DFT results

LiFeF4 (Pbcn) by r2SCAN+U -> volume 10.3 Å³ per atom
Fe3NaO2N2 (Pc, monoclinic) by r2SCAN -> energy of formation -0.88 eV per atom
CuNi4La (P6/mmm, hexagonal) by r2SCAN -> energy of formation -0.23 eV per atom
V2Nb3K3O14 (P-3m1, trigonal) by r2SCAN -> net moment 0.00 μB per atom
CoWOF6 (Imm2) by PBE -> net moment 0.00 μB per atom
RbReN2 (Cmce) by r2SCAN -> volume 19.8 Å³ per atom
Al8Mn4Th (I4/mmm, tetragonal) by r2SCAN -> energy of formation -0.35 eV per atom
CuK2Sb (Cmcm, orthorhombic) by PBE -> volume 33.4 Å³ per atom